According to r²SCAN, the (110) surface of Na2Si2O5 (P21/c) (ending in O over Na2O3, from the bulk band edges) has an ionisation energy of 7.2 eV.